| formula | space group | system | functional | remark | result |
|---|---|---|---|---|---|
| Sm2Mo3O12 | C2/c | - | DFT-HSE06 | 4f levels left out | computed direct band gap 5.04 eV |
| AcAsS | Pnma | - | DFT-r2SCAN | - | shear modulus of elasticity 39 GPa; tensile modulus 99 GPa |
| La15AgCu16O48 | R32 | - | r2SCAN+U | - | crystallographic density D_x 7.18 g/cc; energy above the convex hull of competing phases 46 meV atom⁻¹; D(E_F) 0.29 per eV per atom |
| NaBiS2 | C2/m | - | r2SCAN+rVV10 | - | enthalpy of formation -0.89 eV per atom |
| BaGdO2F | Imma | - | DFT-r2SCAN | the magnetic order is undecided | total magnetic moment per atom 0.00 μ_B/atom |
| Sc4Zr9S24 | P-31m | (2-1-11) surface | r2SCAN+rVV10 | - | γ_surf 0.63 J/m² |
| BaTi6O12 | I4/m | - | DFT-HSE06 | - | enthalpy of formation -3.21 eV per atom |
| SrLa2AlO4N | I4/mcm | - | DFT-HSE06 | - | computed E_gap 2.53 eV |